| formula | case | theory | remark | energy of the +1/0 transition level relative to the valence-band edge of GaAs [eV] | energy of the 0/-1 transition level relative to the valence-band edge of GaAs [eV] |
|---|---|---|---|---|---|
| interfacial As-vacancy–2F complex at the Al₂O₃/GaAs(001) interface with Ga termination | interface 1 (cation-terminated upper (001) face of GaAs under Al₂O₃), 1.7 Å into GaAs | HISS | one site in one model; a metastable level in HSE06; the same calculation in HSE06 missed its lab check | 1.15 | 1.09 |